Simulation summary

When Cl diffusion along the symmetric tilt grain boundary of hcp Ru with boundary plane (10-11) and tilt axis [1-210] is calculated with DFT-r2SCAN (remark: this method missed its lab check), the segregation energy from its most stable site in bulk Ru (negative if bound) is -0.69 eV.